Computed values

Calculations on Mg2Pd6Te (P-62m) with r²SCAN yield a mean Bader basin volume (Mg) of 5.6 Å³, a mean Bader basin volume (Pd) of 19.5 Å³ and a mean Bader basin volume (Te) of 18.0 Å³.

With r²SCAN, we obtain for C2UW (Pnma) a states at the Fermi level of 0.56 per eV per atom.